crystal	symmetry	functional	interband ε2 (0.5 eV)	interband ε2 (0.75 eV)	interband ε2 (1 eV)	interband ε2 (1.25 eV)	interband ε2 (1.5 eV)	interband ε2 (2 eV)
BaSrAg3	Cmcm	r2SCAN	43	28	22	25	19	10
Dy5Au2Bi	I4/mcm	r2SCAN	51	44	36	27	19	12